Calculated properties

* one Fe atom on free-standing monolayer 1H-TaS2 with O in place of one S of the upper face, where it lands from above: rev-vdW-DF2 electrons lost by Fe according to Bader charge analysis 0.77 e, nearest-neighbor Fe–O distance 1.90 angstrom, nearest-neighbor Fe–S distance 2.19 angstrom, nearest-neighbor Fe–Ta distance 2.70 angstrom
* am-InGaZnO4, O atom (bonded to 1 Ga and 3 Zn; 2.45 Å from the defect) at interstitial H (charge -1; as H on metal; nearest metals Zn at 1.7 Å, Zn at 1.8 Å, In at 2.2 Å, Zn at 2.5 Å and In at 3.2 Å): HSE06 on r2SCAN geometries (remark: such values missed their lab check; a learned potential made the glass; usually not the lowest form at this charge) C_Q (e²qQ/h) of ¹⁷O -1.81 MHz
* InP, vanadium dopant on an In site: DFT-HSE06 nearest-neighbour V–P distance, charge state 0 2.42 angstrom, magnitude of the V displacement from its lattice site for defect charge 0 0.06 angstrom
* monoclinic ZrO2 [P21/c], Mg on Zr's site next to a vacancy of O, in its lowest form at each charge: DFT-HSE06 (remark: not checked against measurements) trap level Et − Ev (0/−) 4.36 eV, pressure coefficient of the (0/-1) charge transition level with respect to the valence band edge 2 meV/GPa, ∂(E_CBM − ε(0/-1))/∂P -5 meV/GPa